crystal  space group  functional  average of the 8 shortest interatomic distances from the Lu site [Å]
LuNbO4  P2/c  PBE  2.325